Task: estimate the r2SCAN+rVV10 result for HfCl4 adsorbed on a full inhibitor layer of hexanethiol (bound by HexSH → C6H13S* + ½ H2; 6.1 per nm²), less one molecule per cell, on clean W(110) surface (surface cell area 1.48 nm²) (remark: not checked against measurements; the reference layer relaxed to a lower form).
Answer: molecular adsorption energy (negative if bound) -0.47 eV

Task: estimate the ωB97M-V//r2SCAN+rVV10 result for WCl5 adsorbed on non-crystalline HfO2 with 6.7 surface OH groups per square nanometer (surface cell area 1.19 nm²) (remark: not checked against measurements; includes a rearrangement of the surface; one patch of a glass that a learned potential made).
Answer: molecular adsorption energy (negative if bound) -3.22 eV

Task: estimate the r2SCAN+rVV10 result for bis(cyclopentadienyl)cobalt adsorbed on a full inhibitor layer of (dimethylamino)trimethylsilane (bound by SiMe3(NMe2) → SiC5H14N* + ½ H2; 2.0 per nm²) on clean Co(0001) surface (surface cell area 1.47 nm²) (remark: not checked against measurements).
Answer: molecular adsorption energy (negative if bound) -0.71 eV

Task: estimate the rev-vdW-DF2//r2SCAN+rVV10 result for tricarbonyl(cycloheptatriene)molybdenum adsorbed on a full inhibitor layer of acetic acid (bound by AcOH + OH* → C2H3O2* + H2O; 5.4 per nm²), less one molecule per cell, on non-crystalline Al2O3 with 7.2 surface OH groups per square nanometer (surface cell area 1.11 nm²) (remark: not checked against measurements; one patch of a glass that a learned potential made; the reference layer relaxed to a lower form; the slab has a lower form).
Answer: molecular adsorption energy (negative if bound) -0.73 eV

Task: estimate the r2SCAN+rVV10 result for MoCl5 adsorbed on a full inhibitor layer of acetic acid (bound by AcOH + OH* → C2H3O2* + H2O; 3.8 per nm²) on disordered RuO2 on Ru(0001) with an OH density of 3.8 nm⁻² (ruthenium native-oxide model) (surface cell area 1.57 nm²) (remark: not checked against measurements; its electronic state is in doubt; one patch of a glass that a learned potential made).
Answer: molecular adsorption energy (negative if bound) -1.52 eV

Task: estimate the rev-vdW-DF2//r2SCAN+rVV10 result for RuO4 adsorbed on a full inhibitor layer of pivalic acid (bound by tBuCOOH + OH* → C5H9O2* + H2O; 2.8 per nm²), less one molecule per cell, on non-crystalline SiO2 with 4.1 surface OH groups per square nanometer (surface cell area 1.45 nm²) (remark: not checked against measurements; one patch of a glass that a learned potential made; the slab has a lower form).
Answer: molecular adsorption energy (negative if bound) -0.46 eV

Q: What does optB88-vdW//r2SCAN+rVV10 give for tetrakis(dimethylamido)hafnium adsorbed on a full inhibitor layer of trichloro(propyl)silane (bound by Si(nPr)Cl3 + H* → SiC3H7Cl2* + HCl; 2.6 per nm²) on amorphous Si3N4 with 4.3 NH2 and 4.3 NH per nm² (1.16 nm² cell) (remark: not checked against measurements; one patch of a glass that a learned potential made; the slab has a lower form)?
A: The molecular adsorption energy (negative if bound) is -1.09 eV.

Q: What does rev-vdW-DF2//r2SCAN+rVV10 give for (benzene)(1,3-cyclohexadiene)ruthenium adsorbed on a full inhibitor layer of acetic acid (bound by AcOH → C2H3O2* + ½ H2; 5.6 per nm²), less one molecule per cell, on TiN (100), bare (surface cell area 1.78 nm²) (remark: not checked against measurements; its electronic state is in doubt)?
A: The molecular adsorption energy (negative if bound) is -0.89 eV.